Computed values

r2SCAN+rVV10 predicts that tetragonal Br2 Cl4 Rb2 Te1 [I4/m] has an electron effective mass in the ab plane of 0.78 m_e and an electron effective mass along the c axis of 0.45 m_e.
r2SCAN+U+rVV10 predicts that trigonal Br6 I1 S1 Ti3 [P3m1] has an electron effective mass in the ab plane of 2.0 m_e and an electron effective mass along the c axis of 17 m_e.
r2SCAN predicts that Sr3In2N4 [C2/c] has an electron effective mass m_e* at 12° from c of 0.18 m_e, a b-axis electron effective mass of 0.21 m_e and an electron mass in a direction 12° away from the perpendicular to the b–c plane of 0.23 m_e.
r2SCAN predicts that monoclinic Ba1 Cs2 Cu2 H6 [C2/m] has an electron effective mass m_e* at 9° from c of 0.50 m_e, a b-axis electron effective mass of 0.72 m_e and an electron mass in a direction 9° away from the perpendicular to the b–c plane of 6.4 m_e.